Simulation summary

[r2SCAN+rVV10 with HSE06 band edges] CaF2 (110) [Fm-3m] grown on LaOBr (001) [P4/nmm]: valence band offset ΔEv (positive if lower in LaOBr) = -1.31 eV, conduction band offset ΔEc (positive if lower in LaOBr) = 3.16 eV
[r2SCAN+rVV10] Ti2GaN (0001) [P63/mmc] grown on WSe2 (0001) [P63/mmc]: shortest film–substrate distance = 2.50 Å, interface dipole potential = 0.634 eV
[r2SCAN+rVV10] R3m BaTiO3(11-20) on F-43m CdTe(110): work of separation per unit area = 0.400 J m-2, shortest film–substrate distance = 2.20 Å, interface dipole potential = -0.559 eV
[r2SCAN+rVV10] P63/mmc Na3Sb(10-11) on F-43m BN(110): work of separation per unit area = 0.506 J m-2, shortest film–substrate distance = 2.47 Å, interface dipole potential = -1.70 eV
[r2SCAN+rVV10 with HSE06 band edges] RbCaF3 (110) [Pm-3m] grown on Zn2SnO4 (100) [Imma] [spinel (110)], coincidence cell 2: valence band offset ΔEv (positive if lower in Zn2SnO4) = -3.40 eV, conduction band offset ΔEc (positive if lower in Zn2SnO4) = 2.50 eV
[r2SCAN+rVV10 with HSE06 band edges] SrO (100) [Fm-3m] grown on HfZrO4 (001) [P-1] [baddeleyite (001)]: valence band offset ΔEv (positive if lower in HfZrO4) = 0.489 eV, conduction band offset ΔEc (positive if lower in HfZrO4) = -0.105 eV
[r2SCAN+rVV10] CaCl2 (110) [Pnnm] grown on SnSe (100) [Pnma]: work of separation per unit area = 0.216 J m-2, shortest film–substrate distance = 3.33 Å, interface dipole potential = -0.0459 eV
[r2SCAN+rVV10] Fm-3m KI(100) on P63/mmc K3As(0001): work of separation per unit area = 0.226 J m-2, shortest film–substrate distance = 3.36 Å, interface dipole potential = 0.451 eV
[r2SCAN+rVV10 with HSE06 band edges] film of ScRh3 (100) [Pm-3m] on CaS (100) [Fm-3m] (remark: this method failed a lab check: a barrier's change between two metals on one substrate): Schottky barrier Φn = 0.289 eV, Schottky barrier Φp = 3.11 eV
[r2SCAN+rVV10] R-3m Ba3P2O8(0001) on P-3m1 Tm2O2S(0001): work of separation per unit area = 0.507 J m-2, shortest film–substrate distance = 2.35 Å, interface dipole potential = -2.26 eV
[r2SCAN+rVV10 with HSE06 band edges] Tl (0001)–WSSe monolayer (S side down) interface (remark: this method failed a lab check: a barrier's change between two contacts, against spectra): Schottky barrier Φn = 0.208 eV, Schottky barrier Φp = 1.72 eV
[r2SCAN+rVV10 with HSE06 band edges] Ar (100) [Fm-3m] grown on Ag2ZnSnS4 (001) [I-42m]: valence band offset ΔEv (positive if lower in Ag2ZnSnS4) = -5.53 eV, conduction band offset ΔEc (positive if lower in Ag2ZnSnS4) = 3.56 eV